{"compound": "polar orthorhombic (Pca21) HfO2 with Sc on 9.38% of the cation sites and V on 9.38% of the cation sites", "system": "stress-free, one quasi-random Hf26Sc3V3O64 cell", "method": "r²SCAN+rVV10", "average Z*_Born(Sc) [e]": 4.07, "average Z*_Born(Hf) [e]": 5.27, "average Z*_Born(V) [e]": 5.61, "average Z*_Born(O) [e]": -2.60}